DFT results

amorphous SiO2 film surface with an areal OH density of 4.1/nm², SiCl4 adsorbed, 1.45 nm² surface unit cell by transition-state theory on optB88-vdW//r²SCAN+rVV10 (remark: not checked against measurements; one patch of a glass that a learned potential made; the reference surface relaxed to a lower form; the slab has a lower form) → Arrhenius E_a for molecular desorption at 250 °C 0.67 eV, log10 of the rate coefficient for molecular desorption in s⁻¹ at 150 °C 7.7, log10 of the rate coefficient for molecular desorption in s⁻¹ at 250 °C 9.3, log10 of the rate coefficient for molecular desorption in s⁻¹ at 350 °C 10.3, log10 of the rate coefficient for molecular desorption in s⁻¹ at 450 °C 11.0